Computed values

Within MEAM (force field), Ag2Cu3 (space group P4/mmm) is found to have an elastic constant C44 of 73.37 GPa, a Poisson's ratio (Hill average) of 0.331, a longitudinal speed of sound in a polycrystal of 4.494 km/s, a transverse speed of sound in a polycrystal of 2.259 km/s and an elastic Debye temperature of 314.5 K.
Within DFT (r2SCAN), Nb2VMoCr8 (space group P-4m2) is found to have a theoretical band gap of 0.00 eV.
Within hybrid DFT (HSE06), a neutral Si vacancy (V_Si) (next to 2 C and 2 Ge) in SnSi7C2Ge6 (space group Imm2) (periodic cell with 32 atoms) is found to have a density of states within about 0.4 eV of the Fermi level of 0.193 states/eV per atom.
A slab model of the (11-20) surface of MgCN2 (thickness of about 8 Å, with substitution of the outermost Mg by Zn) was studied in hybrid DFT (HSE06), where its theoretical band gap equals 4.38 eV.
The (001) surface of MoPt6Ni5 (space group Immm) (11.4 Å film) was studied in DFT-PBEsol, where its density of states within about 0.2 eV of the Fermi level equals 1.216 states/eV per atom, its spin polarisation near the Fermi level equals -33.08 % and its largest spin moment on one atom equals 0.527 μB.
A Mn-on-Si substitution (Mn_Si) in monoclinic Pt3Si (on 1 of 8 sublattice sites) was studied in hybrid DFT (HSE06), where its substitution energy equals 0.92 eV.
Within hybrid DFT (HSE06), TiTaRu6 (space group P4/mmm) is found to have a density of states within about 0.4 eV of the Fermi level of 0.838 states/eV per atom.
Within r2SCAN-L, the (110) surface of TiVCrMn (space group F-43m) (4.1 Å film) (remark: doubtful: it includes the strain energy of another functional's geometry) is found to have a surface energy of 2.64 J/m².